formula & space group & functional & result \\
\hline
Na3Tl3PuI8 & R-3m & r2SCAN+U & local magnetic moment on Pu 5.68 μB \\
Cu$_3$SbTe$_4$ & I-42m & r2SCAN+rVV10 & interband contribution to ε$_2$ at 0.5 eV 25; interband contribution to ε$_2$ at 0.75 eV 17; interband contribution to ε$_2$ at 1 eV 9.1; interband contribution to ε$_2$ at 1.25 eV 6.4; interband contribution to ε$_2$ at 1.5 eV 6.9; interband contribution to ε$_2$ at 2 eV 13 \\
Li$_2$MnNaO$_4$ & Pmn2$_1$ & r2SCAN+U & atomic volume 11.3 Å^3/atom \\
BiGa$_4$In$_2$ & P2/m & r²SCAN & color coordinate L* 95; CIE a* 0.00; CIELAB b* (+ yellow, − blue) 0.00; colour coordinate C* (CIELAB) 0.00 \\
Mg2HfPt3 & P-3m1 & r²SCAN & atomic volume 16.6 Å^3/atom \\
Cr$_4$Ga$_6$Se$_{15}$ & Cm & r²SCAN & net magnetic moment μ 0.48 μ_B/atom \\
Ba3Ir2Si4 & C2/m & r²SCAN & Fermi-level DOS including spin-orbit effects 0.68 per eV per atom \\
Pd3Au2Sn8 & Cmmm & r²SCAN & Bader volume averaged over Pd sites 19.9 Å³; Bader volume averaged over Au sites 25.0 Å³; Bader volume averaged over Sn sites 23.4 Å³ \\
AuLaN & I4/mmm & r²SCAN & elastic stiffness constant C$_{11}$ 139 GPa; elastic stiffness constant C$_{12}$ 47.6 GPa; elastic stiffness constant C$_{13}$ 59.2 GPa; elastic stiffness constant C$_{33}$ 248 GPa; elastic stiffness constant C$_{44}$ 1.8 GPa; elastic stiffness constant C$_{66}$ 42.3 GPa \\
NiSc$_8$Sn$_2$ & C2/m & r²SCAN & magnetisation μ$_{0M}$ 0.090 T; spin polarization at the Fermi level 2 % \\
Al$_3$Cu$_2$HfNiTi$_2$ & Amm2 & r²SCAN & real part ε$_1$ of the complex permittivity for 633 nm light -0.71; imaginary part of the dielectric constant at a wavelength of 633 nm 23 \\
ClH$_3$Sr$_2$ & P-3m1 & HSE & calculated energy gap 2.98 eV \\